crystal  symmetry  theory  energy spacing of the two uppermost valence bands [eV]
LiLaMo2O8  I-4  r²SCAN  0.00
Ho1 K1 S2  R-3m, #166  r2SCAN+rVV10  0.00
Np1 O6 Pa1  I4/mmm, #139  r²SCAN  0.29
Be2 Cu1 Ga1 S4  I-42m, #121  r²SCAN  0.00